Relaxed structures from a DFT study of Ta on Si's site at the 30° Shockley partial in Si (Fd-3m)

They can include metastable forms and reference structures, such as a clean host or a free molecule. Learned potentials proposed many of the starting structures, and made any amorphous part.

The defect in the dipole's cell (Si575Ta, net moment 1 μB), relaxed in r2SCAN:
576
Lattice="20.5541 -18.8822 0.9265 19.5229 18.8822 -0.7957 0 0 15.3992" pbc="T T T"
Si 11.99 9.027 -0.316
Si 27.568 9.822 -0.263
Si 25.387 6.669 -0.166
Si 25.363 9.018 -0.182
Si 14.23 9.807 -0.205
Si 14.253 12.175 -0.19
Si 16.552 3.53 -0.08
Si 23.236 3.528 -0.057
Si 16.5 5.886 -0.149
Si 23.177 5.88 -0.118
Si 18.726 6.666 -0.119
Si 18.706 9.022 -0.139
Si 20.93 9.805 -0.134
Si 20.937 12.162 -0.11
Si 16.496 12.947 -0.123
Si 23.157 12.948 -0.134
Si 16.555 15.307 -0.058
Si 23.191 15.305 -0.071
Si 21.028 2.74 -0.035
Si 18.796 16.103 -0.026
Si 12.38 -0.411 0.143
Si 18.927 -0.396 0.092
Si 25.756 -0.369 0.101
Si 14.552 0.389 0.073
Si 21.136 0.386 0.081
Si 28.023 0.426 0.108
Si 19.055 -2.748 0.186
Si 12.423 -2.778 0.266
Si 25.791 -2.724 0.278
Si 28.084 -6.666 0.41
Si 10.287 -6.033 0.433
Si 10.284 -3.725 0.434
Si 30.313 -5.847 0.509
Si 30.316 -3.46 0.463
Si 8.048 -6.727 0.555
Si 5.875 -2.772 0.667
Si 32.598 -2.779 0.737
Si 5.947 -0.392 0.843
Si 3.781 0.409 0.934
Si 32.646 -0.435 0.988
Si 39.533 -0.41 1.065
Si 37.337 0.4 1.094
Si 4.059 2.763 1.157
Si 6.329 3.529 1.24
Si 6.374 5.893 1.318
Si 33.089 3.614 1.4
Si 30.856 2.906 1.475
Si 33.138 5.956 1.466
Si 8.623 6.645 1.519
Si 28.706 6.707 1.614
Si 28.691 9.048 1.635
Si 10.872 9.838 1.582
Si 9.183 -0.623 1.715
Si 10.949 2.693 1.681
Si 13.135 5.877 1.682
Si 26.51 5.889 1.747
Si 15.355 9.027 1.734
Si 13.174 3.514 1.764
Si 26.566 3.535 1.808
Si 19.845 5.879 1.814
Si 15.366 6.665 1.76
Si 22.062 6.662 1.806
Si 22.038 9.015 1.787
Si 17.588 9.806 1.781
Si 24.254 9.798 1.751
Si 24.253 12.147 1.772
Si 17.604 12.166 1.805
Si 19.834 12.951 1.823
Si 17.684 2.742 1.868
Si 24.365 2.741 1.867
Si 19.902 3.524 1.876
Si 19.883 15.308 1.891
Si 22.109 16.105 1.877
Si 15.602 -0.4 2.045
Si 22.299 -0.398 1.993
Si 11.244 0.367 2.038
Si 17.809 0.39 2.011
Si 24.512 0.388 1.967
Si 17.953 -16.112 2.079
Si 20.183 -15.317 2.071
Si 20.237 -12.958 2.145
Si 20.188 -3.532 2.118
Si 15.729 -2.753 2.131
Si 22.407 -2.751 2.128
Si 29.261 -0.226 2.132
Si 22.469 -12.173 2.164
Si 15.823 -12.148 2.19
Si 15.824 -9.8 2.222
Si 22.492 -9.811 2.196
Si 18.04 -9.02 2.188
Si 24.726 -9.027 2.246
Si 18.02 -6.668 2.179
Si 24.729 -6.658 2.229
Si 13.572 -5.904 2.241
Si 20.238 -5.886 2.172
Si 13.529 -3.551 2.192
Si 26.96 -3.478 2.235
Si 11.388 -9.063 2.345
Si 26.964 -5.856 2.309
Si 9.168 -2.883 2.325
Si 29.195 -2.616 2.335
Si 29.197 -9.855 2.405
Si 11.376 -6.725 2.368
Si 31.439 -6.662 2.469
Si 6.941 -5.955 2.497
Si 6.959 -3.617 2.542
Si 33.685 -5.899 2.647
Si 33.72 -3.527 2.703
Si 7.252 0.366 2.692
Ta 31.55 0.912 2.745
Si 35.989 -2.789 2.796
Si 2.71 -0.408 2.852
Si 0.519 0.399 2.899
Si 36.212 -0.429 2.99
Si 34.047 0.424 3.101
Si 7.475 2.706 3.148
Si 34.16 2.811 3.317
Si 32.028 6.711 3.415
Si 9.746 3.431 3.537
Si 29.812 3.633 3.504
Si 9.751 5.823 3.478
Si 29.806 5.966 3.531
Si 11.99 9.027 3.534
Si 11.987 6.646 3.58
Si 14.227 9.815 3.644
Si 27.581 9.812 3.58
Si 14.32 2.735 3.731
Si 27.659 2.742 3.743
Si 16.495 5.881 3.701
Si 23.185 5.879 3.728
Si 18.722 6.663 3.73
Si 25.396 6.671 3.677
Si 18.706 9.02 3.708
Si 25.369 9.021 3.664
Si 20.93 9.805 3.714
Si 14.244 12.187 3.66
Si 20.943 12.163 3.737
Si 23.166 12.95 3.712
Si 16.488 12.954 3.729
Si 21.033 2.74 3.809
Si 16.546 3.524 3.771
Si 23.241 3.525 3.785
Si 16.538 15.315 3.802
Si 23.213 15.308 3.773
Si 18.778 16.105 3.826
Si 18.966 -0.396 3.926
Si 25.571 -0.393 3.936
Si 21.173 0.387 3.91
Si 27.769 0.377 3.87
Si 21.269 -16.115 3.987
Si 16.871 -15.305 4.027
Si 23.512 -15.321 4.015
Si 19.062 -2.75 4.032
Si 12.229 -0.428 4.047
Si 14.443 0.385 3.952
Si 23.572 -12.962 4.092
Si 16.908 -12.949 4.101
Si 19.133 -12.17 4.079
Si 19.144 -9.812 4.111
Si 21.369 -9.032 4.118
Si 21.354 -6.674 4.105
Si 16.904 -5.891 4.105
Si 23.58 -5.895 4.136
Si 16.853 -3.539 4.055
Si 23.538 -3.539 4.074
Si 12.416 -2.774 4.122
Si 25.759 -2.743 4.115
Si 25.815 -12.187 4.159
Si 12.506 -9.838 4.239
Si 25.842 -9.82 4.184
Si 14.711 -9.03 4.159
Si 14.693 -6.68 4.154
Si 28.082 -9.04 4.302
Si 28.092 -6.66 4.259
Si 10.245 -5.913 4.289
Si 10.225 -3.552 4.297
Si 30.334 -3.455 4.301
Si 8.046 -6.724 4.403
Si 30.329 -5.843 4.364
Si 5.916 -2.792 4.508
Si 32.612 -2.739 4.642
Si 6.127 -0.43 4.63
Si 3.919 0.392 4.736
Si 39.455 -0.406 4.925
Si 32.896 -0.408 5.026
Si 37.248 0.401 4.982
Si 4.079 2.755 4.995
Si 30.769 0.521 5.127
Si 6.342 3.52 5.073
Si 6.382 5.888 5.159
Si 33.108 3.622 5.282
Si 33.126 5.96 5.328
Si 30.912 2.843 5.414
Si 8.629 6.645 5.364
Si 10.874 9.838 5.433
Si 10.923 2.679 5.545
Si 13.127 5.866 5.535
Si 28.702 6.704 5.486
Si 28.69 9.046 5.491
Si 13.16 3.499 5.618
Si 26.502 5.895 5.601
Si 15.361 6.659 5.608
Si 22.064 6.661 5.65
Si 15.353 9.023 5.578
Si 22.038 9.014 5.634
Si 17.587 9.803 5.628
Si 24.253 9.796 5.599
Si 24.249 12.144 5.625
Si 17.607 12.164 5.649
Si 17.688 2.742 5.713
Si 24.347 2.742 5.723
Si 19.905 3.524 5.721
Si 26.542 3.543 5.653
Si 19.847 5.878 5.66
Si 19.837 12.951 5.667
Si 19.889 15.309 5.73
Si 22.117 16.107 5.714
Si 17.835 0.39 5.831
Si 24.458 0.389 5.85
Si 17.934 -16.115 5.939
Si 20.169 -15.321 5.922
Si 15.637 -0.401 5.85
Si 22.26 -0.401 5.867
Si 28.816 -0.432 5.869
Si 20.228 -12.963 5.997
Si 15.818 -12.156 6.047
Si 22.459 -12.178 6.016
Si 22.481 -9.819 6.047
Si 18.036 -9.025 6.041
Si 18.015 -6.672 6.033
Si 20.233 -5.89 6.024
Si 13.536 -3.555 6.04
Si 20.181 -3.536 5.97
Si 15.734 -2.755 5.971
Si 22.399 -2.755 5.979
Si 11.093 0.348 5.988
Si 15.82 -9.806 6.076
Si 24.714 -9.042 6.097
Si 24.705 -6.682 6.078
Si 13.576 -5.908 6.083
Si 26.897 -3.538 6.081
Si 11.386 -9.068 6.168
Si 11.378 -6.731 6.168
Si 26.937 -5.899 6.157
Si 29.132 -2.748 6.174
Si 29.199 -9.854 6.253
Si 31.443 -6.662 6.324
Si 6.935 -5.958 6.349
Si 9.143 -2.873 6.302
Si 6.943 -3.621 6.419
Si 33.688 -5.9 6.51
Si 33.73 -3.529 6.584
Si 2.759 -0.404 6.638
Si 7.092 0.395 6.642
Si 35.989 -2.766 6.664
Si 0.56 0.399 6.696
Si 36.137 -0.4 6.909
Si 9.142 -0.62 6.957
Si 33.935 0.441 7.012
Si 7.446 2.724 7.017
Si 34.159 2.797 7.171
Si 9.744 5.828 7.332
Si 32.019 6.726 7.275
Si 9.731 3.441 7.392
Si 29.824 3.573 7.394
Si 29.815 5.926 7.391
Si 11.984 6.645 7.43
Si 11.992 9.025 7.383
Si 27.568 9.82 7.424
Si 16.502 5.884 7.547
Si 25.385 6.67 7.529
Si 25.362 9.019 7.515
Si 14.232 9.806 7.492
Si 14.257 12.174 7.507
Si 14.333 2.734 7.577
Si 27.643 2.764 7.583
Si 16.554 3.528 7.617
Si 23.229 3.528 7.639
Si 23.175 5.88 7.579
Si 18.727 6.664 7.577
Si 18.707 9.021 7.557
Si 20.93 9.804 7.562
Si 20.938 12.161 7.586
Si 23.157 12.948 7.561
Si 16.499 12.95 7.574
Si 16.559 15.31 7.643
Si 23.191 15.305 7.624
Si 21.021 2.738 7.662
Si 18.8 16.104 7.671
Si 21.278 -16.117 7.826
Si 12.383 -0.411 7.842
Si 18.923 -0.398 7.789
Si 25.577 -0.404 7.79
Si 14.557 0.387 7.772
Si 21.129 0.385 7.775
Si 27.762 0.414 7.765
Si 16.861 -15.312 7.891
Si 23.521 -15.325 7.853
Si 23.576 -12.966 7.935
Si 19.129 -12.172 7.932
Si 16.845 -3.536 7.907
Si 23.527 -3.541 7.927
Si 19.054 -2.751 7.884
Si 16.906 -12.955 7.957
Si 25.819 -12.197 8.004
Si 19.143 -9.815 7.962
Si 25.841 -9.828 8.032
Si 14.705 -9.03 8.012
Si 21.367 -9.034 7.969
Si 14.683 -6.68 8.006
Si 21.352 -6.677 7.956
Si 16.895 -5.89 7.957
Si 23.577 -5.898 7.988
Si 12.424 -2.779 7.965
Si 25.75 -2.755 7.973
Si 12.49 -9.811 8.093
Si 28.083 -6.668 8.112
Si 10.288 -6.034 8.131
Si 10.284 -3.725 8.133
Si 28.081 -9.047 8.153
Si 8.048 -6.729 8.247
Si 30.321 -5.849 8.216
Si 30.323 -3.461 8.169
Si 5.874 -2.771 8.361
Si 32.595 -2.717 8.508
Si 5.946 -0.39 8.534
Si 3.78 0.41 8.622
Si 39.547 -0.41 8.748
Si 37.358 0.398 8.791
Si 32.808 -0.37 8.947
Si 4.059 2.763 8.854
Si 6.328 3.528 8.938
Si 6.374 5.892 9.017
Si 33.107 3.615 9.134
Si 33.129 5.953 9.175
Si 8.624 6.644 9.219
Si 30.9 2.874 9.34
Si 28.69 6.733 9.312
Si 28.683 9.068 9.33
Si 10.875 9.833 9.282
Si 9.181 -0.623 9.412
Si 10.949 2.693 9.38
Si 13.136 5.875 9.381
Si 26.499 5.901 9.449
Si 15.36 9.02 9.427
Si 24.252 9.8 9.449
Si 13.174 3.513 9.463
Si 26.542 3.548 9.512
Si 19.844 5.879 9.513
Si 15.369 6.66 9.456
Si 22.061 6.662 9.504
Si 22.037 9.016 9.486
Si 17.591 9.804 9.478
Si 24.252 12.149 9.47
Si 17.609 12.163 9.5
Si 19.838 12.949 9.52
Si 17.683 2.742 9.568
Si 24.345 2.745 9.57
Si 19.9 3.524 9.577
Si 19.89 15.307 9.587
Si 22.114 16.105 9.574
Si 15.606 -0.399 9.747
Si 22.26 -0.402 9.709
Si 28.82 -0.383 9.72
Si 11.244 0.367 9.737
Si 17.815 0.39 9.715
Si 24.455 0.391 9.695
Si 17.964 -16.116 9.783
Si 20.188 -15.319 9.769
Si 20.237 -12.962 9.844
Si 20.179 -3.536 9.821
Si 15.73 -2.753 9.831
Si 22.396 -2.755 9.833
Si 15.819 -12.154 9.898
Si 22.467 -12.179 9.864
Si 15.821 -9.805 9.926
Si 22.484 -9.819 9.896
Si 18.037 -9.024 9.89
Si 24.717 -9.042 9.946
Si 18.015 -6.672 9.88
Si 24.707 -6.68 9.929
Si 13.572 -5.902 9.941
Si 20.233 -5.89 9.874
Si 13.53 -3.549 9.892
Si 26.899 -3.531 9.937
Si 11.385 -9.058 10.047
Si 26.938 -5.894 10.01
Si 9.167 -2.882 10.023
Si 29.124 -2.713 10.025
Si 30.888 0.615 9.963
Si 29.199 -9.856 10.106
Si 11.375 -6.721 10.069
Si 31.449 -6.668 10.17
Si 6.939 -5.952 10.188
Si 6.957 -3.614 10.237
Si 33.699 -5.911 10.348
Si 33.745 -3.544 10.411
Si 7.246 0.365 10.389
Si 36.013 -2.777 10.499
Si 2.722 -0.408 10.543
Si 0.536 0.399 10.588
Si 36.293 -0.422 10.706
Si 34.131 0.384 10.783
Si 7.473 2.704 10.848
Si 34.2 2.764 10.998
Si 32.027 6.723 11.121
Si 9.745 3.429 11.236
Si 29.789 3.725 11.225
Si 9.75 5.821 11.178
Si 29.786 6.035 11.237
Si 11.991 9.023 11.234
Si 11.987 6.643 11.279
Si 14.233 9.798 11.339
Si 27.572 9.832 11.275
Si 14.32 2.735 11.431
Si 27.655 2.771 11.434
Si 16.496 5.882 11.401
Si 23.18 5.882 11.431
Si 18.723 6.663 11.43
Si 25.389 6.676 11.382
Si 18.706 9.021 11.408
Si 25.365 9.027 11.366
Si 20.931 9.805 11.414
Si 14.258 12.163 11.352
Si 20.944 12.163 11.437
Si 16.497 12.945 11.426
Si 23.166 12.95 11.412
Si 21.029 2.741 11.513
Si 16.546 3.524 11.472
Si 23.235 3.528 11.492
Si 16.555 15.304 11.494
Si 23.213 15.308 11.473
Si 18.792 16.102 11.524
Si 18.967 -0.394 11.64
Si 21.173 0.389 11.637
Si 27.714 0.406 11.622
Si 21.276 -16.116 11.685
Si 16.882 -15.312 11.731
Si 23.516 -15.321 11.715
Si 19.063 -2.748 11.737
Si 12.228 -0.427 11.747
Si 25.54 -0.395 11.656
Si 14.443 0.386 11.652
Si 16.917 -12.955 11.802
Si 23.574 -12.962 11.792
Si 19.136 -12.17 11.779
Si 19.146 -9.813 11.811
Si 21.369 -9.031 11.818
Si 21.352 -6.674 11.807
Si 16.906 -5.888 11.807
Si 23.578 -5.896 11.839
Si 16.854 -3.536 11.757
Si 23.53 -3.539 11.779
Si 12.416 -2.772 11.822
Si 25.75 -2.745 11.827
Si 25.816 -12.188 11.86
Si 12.509 -9.828 11.941
Si 25.842 -9.821 11.885
Si 14.714 -9.024 11.86
Si 14.695 -6.675 11.854
Si 28.083 -9.042 12.003
Si 28.092 -6.662 11.96
Si 10.243 -5.908 11.989
Si 10.224 -3.549 11.996
Si 30.344 -3.456 12.003
Si 8.04 -6.71 12.099
Si 30.331 -5.845 12.056
Si 5.916 -2.794 12.208
Si 32.634 -2.742 12.33
Si 6.125 -0.431 12.332
Si 3.916 0.391 12.439
Si 30.951 0.608 12.427
Si 39.51 -0.411 12.628
Si 33.011 -0.409 12.68
Si 37.328 0.396 12.676
Si 4.079 2.755 12.697
Si 6.342 3.518 12.774
Si 33.141 3.614 12.948
Si 6.382 5.886 12.859
Si 30.94 2.873 13.04
Si 33.144 5.953 13.018
Si 8.628 6.643 13.064
Si 10.873 9.837 13.131
Si 10.921 2.679 13.245
Si 13.126 5.866 13.235
Si 28.683 6.76 13.182
Si 28.68 9.087 13.19
Si 13.159 3.499 13.318
Si 26.501 5.9 13.303
Si 15.361 6.658 13.309
Si 15.354 9.021 13.281
Si 22.037 9.015 13.336
Si 17.588 9.802 13.33
Si 24.252 9.798 13.302
Si 24.248 12.146 13.327
Si 17.688 2.745 13.416
Si 24.351 2.743 13.425
Si 19.904 3.527 13.426
Si 26.545 3.545 13.359
Si 19.846 5.881 13.363
Si 22.063 6.663 13.354
Si 17.609 12.161 13.351
Si 19.838 12.95 13.37
Si 19.892 15.308 13.433
Si 22.119 16.106 13.417
Si 29.024 -0.338 13.475
Si 17.831 0.393 13.537
Si 17.957 -16.117 13.639
Si 20.182 -15.317 13.624
Si 15.634 -0.399 13.552
Si 22.292 -0.395 13.591
Si 24.505 0.394 13.598
Si 20.236 -12.959 13.696
Si 22.465 -12.171 13.716
Si 15.828 -12.149 13.741
Si 22.488 -9.811 13.747
Si 18.042 -9.02 13.741
Si 18.02 -6.667 13.734
Si 20.238 -5.885 13.727
Si 13.535 -3.551 13.74
Si 20.187 -3.53 13.674
Si 15.734 -2.752 13.672
Si 22.407 -2.749 13.689
Si 11.09 0.348 13.688
Si 15.826 -9.8 13.775
Si 24.722 -9.031 13.798
Si 24.719 -6.667 13.777
Si 13.577 -5.903 13.782
Si 26.929 -3.506 13.782
Si 11.387 -9.059 13.868
Si 11.379 -6.723 13.868
Si 26.953 -5.876 13.855
Si 29.165 -2.686 13.856
Si 29.199 -9.856 13.954
Si 31.443 -6.663 14.021
Si 9.142 -2.872 14.003
Si 6.934 -5.958 14.053
Si 6.942 -3.621 14.122
Si 33.699 -5.93 14.192
Si 33.748 -3.574 14.247
Si 36.002 -2.783 14.349
Si 7.088 0.393 14.345
Si 2.766 -0.405 14.352
Si 0.57 0.397 14.413
Si 36.205 -0.421 14.575
Si 9.14 -0.62 14.659
Si 34.021 0.397 14.67
Si 7.445 2.723 14.718
Si 34.165 2.764 14.853
Si 29.805 3.635 14.977
Si 9.743 5.828 15.032
Si 32.033 6.729 14.96
Si 9.73 3.44 15.092
Si 29.818 5.969 15.052
Si 11.983 6.647 15.13
Si 14.332 2.735 15.277
Si 27.671 2.752 15.272
Si 21.282 -16.116 15.531
Si 16.857 -15.315 15.58
Si 23.524 -15.324 15.556
Si 23.577 -12.965 15.636
Si 19.133 -12.169 15.629
Si 16.846 -3.533 15.607
Si 23.559 -3.52 15.628
Si 16.911 -12.956 15.651
Si 25.82 -12.195 15.705
Si 19.15 -9.811 15.661
Si 25.842 -9.826 15.732
Si 14.71 -9.024 15.708
Si 21.375 -9.025 15.669
Si 14.685 -6.675 15.705
Si 21.366 -6.666 15.656
Si 16.897 -5.886 15.656
Si 23.595 -5.88 15.688
Si 12.497 -9.809 15.788
Si 28.08 -9.045 15.852
